Calculations on a neutral As atom on C's site in H-covered diamond(110) (1.07 nm² cell) with r2SCAN+rVV10 (remark: a carrier lies partly on the slab's underside; includes a rearrangement of the surface) yield a q(As) from Bader partitioning, first atomic layer of 0.84 e.
Calculations on interstitial As in fluorite CaF2 with r2SCAN (remark: the guest may have taken a host atom's site; this charge state isn't settled) yield a QTAIM charge of the As atom with the defect in the -3 charge state of -1.96 e.